tetragonal CaSnS2F (P4/nmm), free carriers (electrons) by r2SCAN+SOC (remark: The undoped crystal's own electrons and holes change the coefficient by 10 μV/K or more up to 10²¹ per cm³ at 300 K, up to 10²¹ at 600 K and up to 10²¹ at 900 K, and the second set's often at heavier doping and lower temperature too. Those values hang on the overlap, and on giving electrons and holes the same relaxation time. r2SCAN can close a real gap) → Seebeck coefficient at 600 K (doping 1e+20 per cm³) -5 μV/K
rhombohedral BiAs (R3m) by r2SCAN+rVV10 → energy above hull 0.0 meV/atom, formation energy with spin-orbit coupling 0.020 eV/atom
tetragonal CoNi2PdN (P4/mmm) by r2SCAN+SOC → magnetic anisotropy constant -1.37 MJ/m³, magnetic anisotropy energy -0.15 meV per magnetic atom
orthorhombic Co5Al (Cmmm) by DFT-r2SCAN → width of hyperbolic range 0.00 eV
trigonal RbHgScCl6 (P-31c) by r2SCAN+rVV10 → quadrupole coupling size (Hg) 18.3 MHz, highest NQR line (Hg) 9.13 MHz
monoclinic TlOsOCl4 (C2/m) by r2SCAN+rVV10 shifted to the HSE06 gap → onset of direct absorption at 10 per μm 1.37 eV, direct absorption at 589 nm 76 per μm
rhombohedral Ni2FeRhO6 (R3) by r2SCAN+U → rms displacement along one axis at 298 K (Ni) 0.061 Å, rms displacement along one axis at 298 K (Fe) 0.065 Å, rms displacement along one axis at 298 K (Rh) 0.051 Å, rms displacement along one axis at 298 K (O) 0.071 Å
orthorhombic EuLuCuS3 (Cmcm) by r2SCAN+U → Curie temperature 6.7 K, spin wave stiffness 2.3 meV Å²
monoclinic Sc8CoPt2 (C2/m) by DFT-r2SCAN → Curie temperature 79 K, mean field temperature 102 K, Curie Weiss temperature 102 K, magnon bandwidth 84 meV
cubic ZnMn2Se4 (Fd-3m) by DFT-r2SCAN → lowest plasmon 17.99 eV
amorphous Ge37In13Se50 by r2SCAN with HSE06's shift (remark: a learned potential made the glass; this method failed a lab check: Tauc gap, between like materials) → calculated Tauc gap 0.633 eV
tetragonal NiPt (I4_1/amd) by DFT-r2SCAN → field gradient Vzz (Pt) -3.80 ×10²¹ V/m², field gradient's asymmetry (Pt) 0.00
Bi (0001) in contact with LaOBr (001) (matlockite type) by r2SCAN+rVV10 → spacing 2.95 Å
cubic MnIrCuGa (F-43m) by r2SCAN+SOC → orbital moments (spins along [1 −1 1], Mn) 0.033 μB, orbital moments (spins along [1 −1 1], Ir) -0.016 μB, orbital moments (spins along [1 −1 1], Ga) 0.000 μB, orbital moments (spins along [110], Mn) 0.048 μB, orbital moments (spins along [110], Ga) -0.008 μB
AgCu2SbS4 (I-42m) by HSE06+SOC → undoped Seebeck coefficient with scattering by density of states (600 K) -608 μV/K, undoped Seebeck coefficient with scattering by density of states (900 K) -402 μV/K
monoclinic CsTlNbCl6 (C2/c) by r2SCAN+rVV10 → Curie temperature 3.6 K, mean field temperature 5.7 K, magnon bandwidth 5.2 meV, spin wave stiffness 15 meV Å², exchange stiffness 0.02 pJ/m
CaCoPtGe2 (I-4m2) by DFT-r2SCAN → quadrupole coupling size (Co) 10.9 MHz, highest NQR line (Co) 2.34 MHz, field gradient Vzz (Pt) 4.62 ×10²¹ V/m², field gradient's asymmetry (Pt) 0.00, field gradient's asymmetry (Ge) 0.00
orthorhombic Cu2PtGa (Pmmn) by DFT-r2SCAN → field gradient Vzz (Pt) -10.1 ×10²¹ V/m², field gradient's asymmetry (Pt) 0.42
triclinic K2Os(OH)6 (P-1) by DFT-r2SCAN → electron mass (at 19° from [1−1−1]) 21 m_e, electron mass (at 4° from [1−11]) 32 m_e
monoclinic LuNbO4 (P2/c) by DFT-r2SCAN → electron polaron mass 7.4 m_e, hole polaron mass 5.2 m_e
orthorhombic LiAc2NpS5 (Cmc2_1) by DFT-r2SCAN → calculated band gap with spin-orbit coupling 0.00 eV
triclinic Sm2Co(SO4)2(TeO3)2 (P-1), 300 K by r2SCAN+U → frequency below which heat is carried (50%) 40 cm-1, frequency below which heat is carried (90%) 154 cm-1
triclinic Ni7Rh2Cu (P-1) by r2SCAN+SOC → orbital moments (spins along [1 −0.13 −0.19], Rh) 0.046 μB, orbital moments (spins along [1 −0.13 −0.19], Cu) 0.003 μB, orbital moments (spins along [0.20 1 0.02], Rh) 0.058 μB, orbital moments (spins along [0.20 1 0.02], Cu) 0.001 μB
SrIrAl4Si2 (P4/mmm) by DFT-r2SCAN → quadrupole coupling size (Ir) 149 MHz, highest NQR line (Ir) 74.6 MHz
KCr4VSe8 (P-1) by DFT-r2SCAN → calculated least direct gap 0.40 eV
Ba5MgAu2 (I4/mcm) by DFT-r2SCAN → field gradient's asymmetry (Mg) 0.00
hexagonal Y3Ir2AuZn3 (P-62m), 197Au Mössbauer resonance by DFT-r2SCAN → quadrupole splitting (Au) 1.32 mm/s, field gradient Vzz (Au) 12.5 ×10²¹ V/m², field gradient's asymmetry (Au) 0.00
tetragonal Y2AuO2 (I4/mmm) by DFT-r2SCAN → field gradient Vzz (Au) 36.0 ×10²¹ V/m², field gradient's asymmetry (Au) 0.00, quadrupole coupling size (Au) 476 MHz, highest NQR line (Au) 238 MHz
orthorhombic SrZrSe3 (Pnma) by HSE06+SOC → undoped conductivity over relaxation time (c, 300 K) 6.5e-07 ×10¹⁸ per Ω m s
Si2SeS3 (Cm) by r2SCAN+rVV10 and r2SCAN → hole Frohlich coupling 0.894, hole polaron binding 57 meV, hole polaron mass 2.2 m_e
tetragonal Sc2IrAu (P4/mmm), 197Au Mössbauer resonance by DFT-r2SCAN → quadrupole splitting (Au) 0.14 mm/s, field gradient Vzz (Au) 1.36 ×10²¹ V/m², field gradient's asymmetry (Au) 0.05
tetragonal ScCo4Sn6 (I-42m) by r2SCAN+SOC → magnetic anisotropy constant 0.073 MJ/m³, magnetic anisotropy energy 0.023 meV per magnetic atom